Calculated properties

crystal  symmetry  theory  colour CIELAB (L*)  colour CIELAB (a*)  colour CIELAB (b*)  colour CIELAB (C*)
Ba3AgO  C2/m, #12  r²SCAN+rVV10  67  13  8  15